First-principles data

1. Pd₃InSn₂ (P6₃/mmc, #194): BLYP (remark: doubtful: it includes the strain energy of another functional's geometry) formation energy from the elements -0.24 eV atom⁻¹
2. Sb₄Se₂S₃ (C2/c, #15): r2SCAN+rVV10 (remark: doubtful) CBM effective mass 0.70 m_e